DFT results

Formula & Case & Functional & Remark & 0/-1 trap level above the Si$_{0.5}$Ge$_{0.5}$ valence band edge [eV] \\
\hline
O_i near the SiO$_{2}$/Si$_{0.5}$Ge$_{0.5}$(001) interface, Si$_{0.5}$Ge$_{0.5}$ strained to Si & 2.4 Å into the amorphous SiO2 from interface 1, bonded to 2 Si at charge 0, bonded to 2 Si at charge -2 & DFT (r2SCAN) & one site in one model; one charge is only metastable; the defect moves or rebonds away from this site; its depth differs with its charge; the same calculation in HSE06 missed its lab check & -0.49 \\